Calculated properties

Task: estimate the PBEsol result for the (11-20) facet of KScSe₂ in P-3m1 (13.7 Å thick film).
Answer: electron affinity χ 3.0 eV

Q: What does LDA give for a sheet of Zr₃S₂Se₄?
A: The electron affinity χ is 5.4 eV.

Q: What does r2SCAN give for the (11-20) surface of Sc2Te3 in R-3 (7.0 Å film)?
A: The electron affinity χ is 4.6 eV.

Task: estimate the HSE06 result for the (11-20) facet of InGa₃BP₅ in R3m (5.7 Å thick film) (remark: doubtful: the cells may differ in a second way, such as a distortion that only some of them made, so their differences needn't come from the stated change).
Answer: electron affinity χ 4.5 eV

Q: What does LDA give for the (100) surface of KSnBr3 in Cmcm (4.3 Å film)?
A: The electron affinity χ is 3.0 eV.

Q: What does r2SCAN+SOC give for a sheet of In2S2Se?
A: The electron affinity χ is 5.8 eV.

Task: estimate the LDA result for a sheet of LiO₂Cl in P4₂/ncm (3L).
Answer: electron affinity χ 2.4 eV

Q: What does HISS give for the (001) facet of CsTeSe₃ in P2₁/c (6.5 Å thick film)?
A: The electron affinity χ is 3.2 eV.

Task: estimate the HSE06 result for the (100) facet of ordered CdS₀.₄Te₀.₆ in Imm2 (6.6 Å thick film).
Answer: electron affinity χ 3.6 eV

Q: What does SG4 give for a sheet of InGeTe₃ in P-31m (2L)?
A: The electron affinity χ is 4.4 eV.

Task: estimate the LDA result for the (100) surface of Hg5S2Se2Te in I-4m2 (8.7 Å film).
Answer: electron affinity χ 4.8 eV

Q: What does r2SCAN give for the (001) facet of CuBiO₃ in P2₁/c (16.7 Å thick film)?
A: The electron affinity χ is 4.9 eV.

Task: estimate the PBEsol result for the (11-20) facet of KIrS₂ in R3m (9.2 Å thick film).
Answer: electron affinity χ 3.1 eV

Q: What does LDA give for the (010) facet of ordered Hg₀.₅Zn₀.₅S in Pna2₁ (4.0 Å thick film)?
A: The electron affinity χ is 4.0 eV.

Q: What does HSE06 give for Cl substituting for Br in a sheet of Sr2SeBr2 (1 in 14) (remark: doubtful)?
A: The electron affinity χ is 2.9 eV.

Task: estimate the PBEsol result for the (110) facet of CdSiSb₂ in I-42d (4.5 Å thick film).
Answer: electron affinity χ 4.4 eV

Q: What does HISS give for the (100) facet of CuAsSe₂ in Pna2₁ (7.6 Å thick film)?
A: The electron affinity χ is 4.5 eV.

Task: estimate the PBEsol result for the (110) facet of B₂PAs in I-42d (11.5 Å thick film).
Answer: electron affinity χ 5.2 eV

Q: What does LDA give for a sheet of CaZnAsCl?
A: The electron affinity χ is 4.3 eV.

Q: What does r2SCAN give for the (11-20) facet of ordered Sn₀.₄Ge₀.₆Se₀.₂Te₀.₈ in R3m (8.7 Å thick film)?
A: The electron affinity χ is 4.0 eV.

Q: What does HISS+SOC give for the (010) facet of CdHg₂S₃ in Cc (12.4 Å thick film)?
A: The electron affinity χ is 4.6 eV.

Task: estimate the vdW-DF3-opt1 result for a (111) film of Rb2ZrBr6 (about 12 Å thick (on the ordered crystal's own axes)).
Answer: electron affinity χ 3.7 eV

Q: What does PBEsol give for the (100) facet of SrAl₂Te₄ in I422 (12.3 Å thick film)?
A: The electron affinity χ is 3.7 eV.

Task: estimate the BEEF-vdW result for a sheet of PtSSe in C2/m (3L).
Answer: electron affinity χ 4.9 eV